First-principles data

| Compound | Symmetry | Case | Method | Remark | Result |
|---|---|---|---|---|---|
| magnesium vanadium oxide (Mg4VO5) | No. 87 | - | r2SCAN+D3(BJ)-ATM | not the ground state | volume 9 Å³/atom |
| Ta5W intermetallic | No. 123 | (101) surface, 12.4 Å thick layer | WC | - | work function 3.3 eV |
| Ta6MnAl6 | R-3m | Nb substituting for Ta (14-fold site), 1 in 24 | r²SCAN | not the ground state | substitution energy -0.2 eV |
| Co5Ag3 intermetallic | No. 1 | gold incorporated on the silver sublattice (Au_Ag) (next to 6 Ag and 6 Co), sublattice concentration 1/12 | optPBE-vdW | doubtful: it includes the strain energy of another functional's geometry | substitution energy -0.3 eV |
| NpO2 | Fm-3m | - | TASK | - | largest spin moment on one atom 3.196 μB |
| A15 Ta3Au | Pm-3n | Ru substituting for Au, 1 in 8 | r2SCAN+SOC | doubtful: it includes the strain energy of another functional's geometry | substitution energy -1.1 eV |
| potassium nickel oxide (K3NiO2) | No. 136 | neutral oxygen self-interstitial (O_i), simulation box of 24 atoms | r²SCAN | - | net spin moment of the cell 6 μB; largest spin moment on one atom 1.430 μB |
| Nb6WRh intermetallic | No. 200 | - | r2SCAN+SOC | - | density of states within about 0.4 eV of the Fermi level 0.941 states/eV per atom |
| Cr2Rh3Zn intermetallic | No. 123 | (110) surface, 4.2 Å thick layer | GGA-PBEsol | - | surface energy 2.1 J/m2 |
| magnesium zirconium oxide (Mg2ZrO4) | No. 12 | - | HSE06 | - | calculated widest gap near the Fermi level 5.600 eV; calculated gap between filled and empty levels 5.600 eV |
| Cl6Cs2Se(110) surface | No. 225 | 10.9 Å thick layer | optB88-vdW | - | calculated band gap 2.7 eV |
| FH5Rb2Si | No. 107 | neutral missing hydrogen atom (v_H) (site 1 of 2), simulation box of 36 atoms | DD-PBE0 | - | calculated gap between filled and empty levels 3.203 eV; net spin moment of the cell 1 μB; largest spin moment on one atom 0.134 μB |
| zirconium tantalum niobium nitride (ZrTaNb4N6) | No. 156 | tungsten incorporated on the niobium sublattice (W_Nb) (site 4 of 4), sublattice concentration 1/16 | WC | doubtful: it includes the strain energy of another functional's geometry | substitution energy 2.2 eV |
| titanium molybdenum silicide (Ti2MoSi2) | No. 127 | neutral antisite titanium on the molybdenum sublattice (Ti_Mo), simulation box of 40 atoms | GGA-PBEsol | - | density of states within about 0.4 eV of the Fermi level 0.495 states/eV per atom |
| CsLiI2 | P4/nmm | - | PBEsol+SOC | - | volume 40 Å³/atom |
| indium gallium aluminum nitride (In2GaAl3N6) | No. 146 | carbon incorporated on the nitrogen sublattice (C_N) (site 2 of 4), sublattice concentration 1/24 | r²SCAN | - | calculated widest gap near the Fermi level 1.125 eV; calculated gap between filled and empty levels 0.390 eV |